DFT results

formula	space group	system	method	remark	result
lithium barium tantalum nitride (Li$_3$Ba$_2$TaN$_4$)	C2/c	neutral $\mathrm{V_{N}}$	r2SCANh	-	M$_{tot}$(with vacancy) − M$_{tot}$(pristine) 1 Bohr magnetons
weberite-type NbLa$_3$O$_7$(110) surface	Pnma	-	r2SCAN	-	adsorption energy of atomic hydrogen on a surface anion 0.59 eV
titanium niobium carbide (Ti$_2$NbC)	C2/m	-	r2SCAN	-	volume per atom 14.3 Å^3/atom
tin sulfide (Sn$_3$S$_4$)	C2/m	$\mathrm{Al_{i}}$	a hydrogen-like model (on r2SCAN+rVV10's band mass)	a hydrogen-like estimate	donor energy level below the bottom of the conduction band 0.00 eV
LiZnCl3	P-1	no spin	r2SCAN+rVV10	-	formation enthalpy -1.67 eV atom⁻¹
iron platinum arsenide (Fe$_{15}$Pt$_{40}$As)	P1	-	r2SCAN	-	bulk modulus B 224 GPa
In$_3$CuSb$_2$Te$_2$(114) surface	P-4m2	-	r2SCAN+rVV10	-	surface energy γ 0.50 J m⁻²
gadolinium rhodium telluride (GdRhTe)	Pnma	-	r2SCAN+rVV10	-	density ρ 10.00 g/cc; E$_{compound}$ − E$_{competing}$ phases 90 meV atom⁻¹; crystal binding energy relative to isolated atoms 5.33 eV atom⁻¹; total density of states (TDOS) at E$_F$ 0.16 per eV per atom